According to harmonic transition-state theory on RPBE//rev-vdW-DF2, CpH(ads) → Cp(ads) + H(ads) on Ru(101̄5) has a 200 °C forward rate constant, log10(k/s⁻¹) of 7.7, a 300 °C forward rate constant, log10(k/s⁻¹) of 8.6, a 400 °C forward rate constant, log10(k/s⁻¹) of 9.3, a lg(k_rev/s⁻¹) at 300 °C, site-normalised, unit coverages of 5.1 and a base-10 logarithm of the reactive sticking coefficient at 300 °C of 0.0.
According to r2SCAN on r2SCAN+rVV10 geometries, one H2 molecule in amorphous SiO₂ structure of typical density obtained via bond-switching moves (at one cell's lowest site, centred 2.99 Å from the nearest atom of the undisturbed glass, closest contact H to O 2.64 Å) (remark: not checked against measurements; the glass is a bond-switching model) has an energy of solution from the gas phase (negative if energetically favourable) of -0.04 eV.
According to DFT (r2SCAN), an In atom (bonded to 6 O; 3.99 Å from the defect) at an O vacancy (charge +2; the missing O was bonded to 3 In and 1 Zn; nearest metals In at 2.4 Å, In at 2.5 Å, Zn at 2.7 Å, In at 2.9 Å and Zn at 3.1 Å) in amorphous 5:1:6 indium-gallium-zinc oxide (remark: not checked against measurements; a learned potential made the glass; without the cell's charged background, about 0.2 eV higher per unit of positive charge; with the core hole its sign may differ) has an In 1s XPS binding energy shift (initial-state approximation) referenced to the mean of all In sites in the defect-free film of -0.01 eV and an initial-state ΔBE(In 1s) vs. the same atom without the defect of 0.24 eV.
According to DD-PBE0 on HSE06 geometries, arsenic replacing zirconium in monoclinic ZrO₂ (P2₁/c) (charge -2, spin 1/2, about C1 symmetry, nucleus: Zr with 7 O at 2.06 to 2.28 Å, 3.16 Å from the atom with the most spin) (remark: this charge is never the stable one; the isotropic part lacks core polarization) has a ⁹¹Zr anisotropic hyperfine coupling constant b (A∥ = a + 2b) of 0.38 MHz.
At the r2SCAN+rVV10 level, wurtzite Al₀.₆₇Sc₀.₃₃N doped with 8.33% Ga on the cation sites ((0001) film at 0% biaxial strain, one quasi-random Al28Sc16Ga4N48 cell, uniform polarization reversal through the layered hexagonal structure) (remark: this method missed its lab check; real films switch at far lower fields) shows an intrinsic Ec from the steepest slope of the path (forward) of 22.8 MV/cm and an Ec,int from the path's maximum slope, backward direction of 22.9 MV/cm.
At the DFT (r2SCAN) level, the Σ17 (223)[1-10] symmetric tilt grain boundary in rock-salt TiC (remark: a lower structure may exist) shows a site-to-nucleus distance of the largest interstitial site of 1.96 Å.
According to transition-state theory on r2SCAN+rVV10, the reaction Mo(cht)(CO)3 → Mo(cht)(CO)2* + CO* (Mo(cht)(CO)3 = tricarbonyl(cycloheptatriene)molybdenum) at a full inhibitor layer of butylphosphonic acid (bound by BuPO3H2 → PC4H10O3* + ½ H2; 5.6 per nm²), less one molecule per cell, on bare TiN(100) (1.78 nm² cell, gas at 10 Pa) (remark: not checked against measurements; a surface atom is drawn up, over an unknown barrier; from a constrained structure, not a true saddle; its electronic state is in doubt; with estimated vibrations) has a log10 of the first-order pre-exponential factor for reaction of the adsorbed species in s⁻¹ at 250 °C of 10.8 and a base-10 logarithm of the unimolecular rate constant from the adsorbed state in s⁻¹ at 250 °C of -67.8.
According to scalar-relativistic Hartree-Fock, the Ti–La pair (neutral atoms, isolated) (lowest electronic state found, spin-unrestricted) (remark: unlike r2SCAN's) has a net number of unpaired spins at a separation of 2.2 Å of 7.
According to rev-vdW-DF2, the band of the symmetric N-H stretch of weakly hydrogen-bonded NH2 bonded to Si (one mode per cell) at the reacting site after the step N-H* + SiMe3(NMe2) → N-SiMe3* + HNMe2 on Si(100)-(2×1) with 0.5 ML NH₂ and 0.5 ML H (one of each on every dimer, NH₂ all on one side of the row) (1.2 nm² cell) (remark: the product may have lower forms) has a harmonic vibrational frequency of 3380 cm^-1.
According to hybrid DFT (HSE06), V_O in a-In-Ga-O (In:Ga = 1:5) (remark: a learned potential made the glass; not checked against measurements) has a sample-to-sample standard deviation of the long-range migration barrier out of the deepest site, charge state +2 of 0.23 eV.
At the ωB97M-V/SMD//B3LYP-D4 level, aqueous Sc-N scission with F⁻ as the etching species (Sc(OH)₂(H₂O)-NHSc(OH)₂(H₂O) cluster for ScN) (3 further explicit waters, etchant at 1 mol/L, a path on which the metal first binds the new group) (remark: this method missed its lab check; the metal has fewer neighbors than in many solids, so may react far more easily than its film; the metal may hold too few waters; ωB97M-V's barriers on metals are below measured ones; forms with a further bridge, which can be much lower, were left out) shows a Gibbs free energy barrier at 25 °C (largest rise from the reactants or any preceding minimum) of 47.1 kJ mol⁻¹ and a decadic logarithm of the Eyring–Polanyi rate per bond in s⁻¹ at 25 °C with etchant at 1 mol dm⁻³ of 4.5.
At the DFT (r2SCAN) level, Mg_B at the ISF on the (111) plane in cubic BN (F4̄3m) (charge -1) (remark: not checked against measurements) shows a dopant segregation energy at the site closest to the fault plane, taken from the side of the polar fault with the lower dopant energy, negative values meaning segregation is favored of -0.475 eV.
At the scalar-relativistic ωB97M-V level, the Be–N pair (neutral atoms, isolated) (lowest electronic state found, head-on collision, by centre-of-mass energy) (remark: not checked against measurements) shows a minimum approach distance at an energy of 1000 eV of 0.1701 Å and a minimum approach distance at an energy of 3000 eV of 0.0837 Å.
According to transition-state theory on ωB97M-V//r2SCAN+rVV10, the reaction BuSH → SBu* + H* (by S-H scission, opening one of the surface's Si-N bonds; BuSH = butanethiol) on (0001) surface of β-Si₃N₄ bearing 6.0 Si-H bonds and 6.0 NH groups per square nanometer (1.50 nm² cell, gas at 10 Pa) (remark: r2SCAN+rVV10 missed its lab check on sticking probabilities; a lower path may exist; the product can fall back, so it assumes a further step that takes 1 s; with estimated vibrations) has a log10 of the net turnover frequency in s⁻¹ at 150 °C, neglecting competing reactions of -20.9, a log10 of the net turnover frequency in s⁻¹ at 250 °C, neglecting competing reactions of -19.6, a log10 of the net turnover frequency in s⁻¹ at 350 °C, neglecting competing reactions of -18.7 and a log10 of the net turnover frequency in s⁻¹ at 450 °C, neglecting competing reactions of -18.0.
According to rev-vdW-DF2, the surface reaction AlH(CH₃)₂Cl_ads → Al(CH₃)₂Cl_ads + H_ads on CoAl(110), Al/Co termination (remark: this method puts whole depositions too far uphill) has an energy of reaction with all species adsorbed separately of -0.39 eV.
According to one-shot HSE06 on r2SCAN+rVV10 orbitals and geometries, a free-standing SnO₂(100) thin film (rutile, P42/mnm, 10 cation layers) (bare) (remark: not checked against measurements; the k-mesh can miss a band edge) has a two-surface average ionization energy (IE) of 9.23 eV.
At the r2SCAN+rVV10 level, antipolar Pbca Hf₀.₅Zr₀.₅O₂ co-doped with 12.5% Y and 6.25% Ce on the cation sublattice and charge-compensated by 3.12% vacancies on the O sublattice (stress-free, one quasi-random Hf13Zr13Y4Ce2O62 cell) shows an effective coordination number of Ce of 6.4, an average length of bonds to Ce of 2.274 Å, an effective coordination number of O of 3.4 and an average length of bonds to O of 2.155 Å.
According to PBE0-D3(BJ)//ωB97X-D3(BJ), the gas-phase ion-pair formation e⁻ + Zn(GeH3)Cl → Zn(GeH3)⁺ + Cl⁻ + e⁻ (remark: not checked against measurements) has a thermodynamic threshold (T = 0 K) of 7.82 eV.
At the r2SCAN on HSE06 geometries level, a vacancy of Ga in zinc-blende GaP (F-43m) (charge 0, spin 3/2, about Td symmetry, nucleus: P with 3 Ga at 2.36 Å, with the most spin, mean of 4 alike) (remark: the isotropic part lacks core polarization) shows an isotropic hfcc a(³¹P) of 174 MHz and an anisotropic part of the ³¹P hyperfine tensor, (A∥ − a_iso)/2 of 54.0 MHz.
At the DFT (r2SCAN) level, Os on Hf's site in monoclinic HfO2 (P21/c) (net spin 2 μB at charge +2 and 3 μB at charge +1) (remark: a lower electronic state was found; such values missed their lab check) shows an emission bandwidth at 0 K for electron capture by a center of charge +2 of 0.54 eV.
According to HSE06 on r2SCAN geometries, Si (Fd-3m) doped with 1.56 at.% substitutional Sb (7.7×10²⁰ cm⁻³) (periodic array of neutral dopants, at the undoped r2SCAN lattice, no spin-orbit coupling) (remark: not checked against measurements) has a doping-induced valence band edge shift (aligned at the host cores) of -0.037 eV, a fraction of spectral weight preserved at the valence band edge of 99 %, a fraction of the valence band edge state on antimony of 3.3 %, a shift of the conduction band minimum on doping, referenced to the host atomic cores of -0.074 eV, an unfolded spectral weight of the conduction band minimum of 98 % and a CBM weight on Sb of 5.0 %.
According to r2SCAN+rVV10, a fully strained (unrelaxed in-plane) epitaxial Pt layer on Au(100) (3 monolayers) has a work function of 5.73 eV, a shortest interfacial bond length to substrate Au of 2.84 Å, a net Bader charge per atom of the first layer of -0.04 e, an absolute Hirshfeld spin moment per atom of the top layer of 0.33 μ_B and a top-layer d-band center, εd − EF of -2.17 eV.
According to rev-vdW-DF2, an overlayer of CO on the Si-terminated hexagonal MoSi₂(101̄1) surface (1.07 nm² cell) has a work function of the adsorbate-covered surface at 7.5 per nm² of 6.12 eV, a q_Bader per adsorbate (average, 7.5 nm⁻²) of -0.68 e, a work function of the adsorbate-covered surface at 9.4 per nm² of 6.42 eV and a q_Bader per adsorbate (average, 9.4 nm⁻²) of -0.72 e.
According to ωB97M-V/SMD//B3LYP-D4 with 12 explicit outer waters, the aqueous-phase displacement of H₂O from the [TiCl₂(H₂O)₄]²⁺ ion by Cl⁻ to form [TiCl₃(H₂O)₃]⁺ (remark: this method missed its lab check; the method's mean absolute error on like measurements is 1.8 log units) has a log10 K_assoc at T = 25 °C of 2.1 and a standard-state reaction Gibbs free energy (25 °C) of -12.0 kJ mol⁻¹.